| Compound | Functional | Remark | Result |
|---|---|---|---|
| a-Si22.6Li8.6B7.8O61.1 | r²SCAN+rVV10 | a learned potential made the glass | mass density (ρ) 2.266 g/cm3; tensile modulus 62.682 GPa; ⟨CN_cation⟩ 3.795; average bond length 1.668 Å; formation energy -2.804 eV/atom |
| cobalt-boron-carbon amorphous alloy (74 at.% Co, 19 at.% B and 7 at.% C) | DFT (r2SCAN) | a learned potential made the glass | mass density (ρ) 8.21 g/cm3 |
| amorphous Ga17Sb15Te62Se6 | r²SCAN+rVV10 | a learned potential made the glass | mass density (ρ) 5.59 g/cm3 |
| a-In2Ge5Se3 | r²SCAN+rVV10 | a learned potential made the glass | mass density (ρ) 5.409 g/cm3; tensile modulus 50.469 GPa; CN_avg 3.670; average bond length 2.597 Å; formation energy -0.136 eV/atom |
| a-Sn26.7In8O65.3 | r²SCAN+rVV10 | a learned potential made the glass | mass density (ρ) 6.574 g/cm3; tensile modulus 121.003 GPa; ⟨CN_cation⟩ 5.866; average bond length 2.092 Å; formation energy -1.741 eV/atom |
| amorphous germanium-antimony-tellurium-selenium (14 at.% Ge, 49 at.% Sb, 17 at.% Te and 20 at.% Se) | r²SCAN+rVV10 | a learned potential made the glass | mass density (ρ) 5.713 g/cm3; tensile modulus 26.988 GPa; CN_avg 2.930; average bond length 2.763 Å; formation energy 0.008 eV/atom |
| amorphous In86Sn14 oxide | r²SCAN+rVV10 | a learned potential made the glass | mass density (ρ) 6.897 g/cm3; tensile modulus 112.385 GPa; ⟨CN_cation⟩ 5.776; average bond length 2.156 Å; formation energy -1.782 eV/atom |
| a-Al32.6Hf6.2O61.2 | r²SCAN+rVV10 | a learned potential made the glass | mass density (ρ) 4.44 g/cm3 |